orthorhombic ZrTaB₄ [Immm] | DFT-HSE06 | density of states within about 0.2 eV of the Fermi energy 0.213 states/eV per atom
orthorhombic MoAl₂ [Cmmm], lattice fixed to that of TaAl₂ | DFT-HSE06 | calculated band gap 0.00 eV; vs experiment: unstrained MoAl2 (phase not stated): band gap 0 eV (metallic, no gap)
1T-TiS₂ [P3̄m1], shear strain of +1.12% between the [112̄0] and [11̄00] directions | HSE06+D3(BJ) | min. optical phonon freq. at Γ (imag. as negative) 148.8 1/cm
tetragonal Pt₃Ag [P4/mmm] | r2SCAN+rVV10 | density of states within about 0.2 eV of the Fermi energy 1.329 states/eV per atom | mean Fermi speed 3.217 10⁵ m/s
alpha-oxygen (O), at 6 gigapascals | HSE06+D3 | lattice parameter a 5.178 Å | length of lattice vector b 2.974 Å | c-axis lattice parameter 3.880 Å | density 2.108 g/cc | shortest O nearest-neighbour distance 1.206 Å | maximum distance from O to its first-shell neighbors 1.206 Å; vs experiment: O2 (α, C2/m) at ambient pressure: density 1538 kg/m³, or 1.538 g/cm³
trigonal CdZn₅Te₆ [P3m1], lattice fixed to that of MgZn₅Te₆ | DFT-PBEsol (remark: without LO-TO splitting) | highest phonon wavenumber at q = 0 (without LO–TO splitting) 200 1/cm
tetragonal ZrNbSn₂Sb₂ [P4mm], lattice fixed to that of ZrNbGe₂Sb₂ | DFT-PBEsol | density of states within about 0.2 eV of the Fermi energy 0.290 states/eV per atom
Hf2Ti2Ru [R-3m] | DFT-PBEsol (remark: without LO-TO splitting) | highest phonon wavenumber at q = 0 (without LO–TO splitting) 239 1/cm
rhombohedral Sn₂O₃ [R3̄], +2.4% biaxial strain in (0001), no Poisson relaxation | DFT-HSE06 | calculated E_g^dir 3.370 eV
hexagonal AuZn₃ [P6₃/mmc], lattice fixed to that of PdZn₃ | DFT-r2SCAN | mean NN distance 2.679 Å | ⟨d_NN⟩ (Au site, 12-fold coordination) 2.702 Å
HfSiC2 [P3m1], -1% uniaxial strain along [0001] | OFR2 | total energy per atom referenced to zero strain 0.711 meV per atom | σ (uniaxial, tension positive) -1.600 GPa
trigonal Y₂O₂Te [P3̄m1] | DFT-HSE06 | E_form -3.11 eV/atom
monoclinic Pt₅Ga [P2/m] | OFR2 | V/N 14.9 A^3/atom
tetragonal Ge₃Si₇ [I4̄m2] | DFT-PBEsol | elastic constant C13 56.60 GPa | elastic constant C33 143.9 GPa | elastic constant C44 69.91 GPa | Poisson's ratio (Voigt–Reuss–Hill average) 0.225 | empirically predicted hardness H_V 8.780 GPa | polycrystalline longitudinal elastic wave velocity v_l 7.033 km/s
tetragonal RhCo₅ [P4/mmm] | DFT-PBEsol | bulk modulus B 239 GPa
tetragonal V₂ZnPd₅ [I4/mmm] | vdW-DF2 | E_form -0.17 eV/atom
open-framework Si (Si24), biaxially strained by -1% in the (010) plane | DFT (LDA) (remark: without LO-TO splitting) | highest phonon wavenumber at q = 0 (without LO–TO splitting) 543 1/cm; vs experiment: unstrained Si (Fd-3m): highest zone-centre phonon 520 cm⁻¹ (Raman scattering)
monoclinic Na₂H₂Cl₃F [Pm] | DFT-PBEsol | electron band mass 0.46 mₑ
LaAu2InO4 [P-3m1] | rev-vdW-DF2 | V/N 17.4 A^3/atom
AuAg [Pmmn] | r2SCAN-L | density of states within about 0.2 eV of the Fermi energy 0.315 states/eV per atom
tetragonal Cu₈Al [I4/mmm] | DFT-HSE06 | E_form -0.08 eV/atom
rhombohedral In₃Ga₄Sb₇ [R3m] | HISS | calculated band gap 0.42 eV
tetragonal Ba₄SbTe₂Cl [I4/mmm] | r2SCAN+D4 | m_h* (harmonic average over directions) 0.410 mₑ
orthorhombic NaBiZr₂O₆ [Imm2] | DFT-r2SCAN (remark: doubtful) | electron band mass 0.74 mₑ